- ZnBeSe2 (P-4m2): HSE06 calculated band-gap energy 3.51 eV
- SnWO4 (Pnna): AMSET without the carriers' screening of phonons (r2SCAN's bands fitted to HSE06's, with spin-orbit coupling) relative contribution of polar optical phonons to hole scattering in the pure crystal at 600 K 87 %, best-to-worst-axis S²σ ratio at 600 K from AMSET, at the hole concentration that maximises the best-axis S²σ 2.4, maximum p-type power factor along the best axis at 600 K from AMSET 5.1 μW/(cm K²), p-type conductivity at p = 10¹⁹ cm⁻³ and 600 K (AMSET) 1 S/cm, hole drift mobility μ computed using AMSET at a carrier density of 10¹⁹ cm⁻³ and 600 K 1 cm2/V·s
- Sr2ZrTi(BO3)4 (R-3): HSE06, on the structure from r2SCAN electronic contribution to the relative permittivity at the HSE06 level 3.28
- Ba2O9Re2 (P212121, No. 19), (101)-oriented surface: PBEsol E_vac − E_VBM 5.89 eV
- Lu5CN4 (I4/m): r2SCAN current spin polarization P (majority minus minority) 0.00 %, min. plasma freq. over all directions 2.52 eV, maximum directional plasma frequency ω_p,max 4.26 eV, ρλ product 22.4 10⁻¹⁶ Ω m², ρλ figure of merit along the optimum axis 12.6 10⁻¹⁶ Ω m², ρλ along the worst axis 36.9 10⁻¹⁶ Ω m²
- AlIn2P3 (P3m1, No. 156): r2SCANh (remark: without LO-TO splitting) highest-frequency Γ mode without LO–TO splitting 439 cm⁻¹
- MgS2 (Pa-3): r2SCAN shear modulus 42 GPa, E-modulus 104 GPa
- AlCuLi2 (F-43m, No. 216): PBEsol bulk modulus K 59 GPa
- In2Sb2SnTe2 (R-3m, No. 166), no spin: r2SCAN mass density 6.46 g/cm3, total density of states (TDOS) at E_F 0.173 per eV per atom
- FKO10V4 (Cmc21, No. 36), (111)-oriented surface: r2SCAN surface energy γ 0.26 J/m2
- Ba7Cd2Hf4O21Zn4 (Cmmm, No. 65): r2SCAN magnetization M 0.00 μB per atom
- Cu2In2Pd5 (P4/mmm, No. 123): r2SCAN shear modulus 48 GPa, E-modulus 131 GPa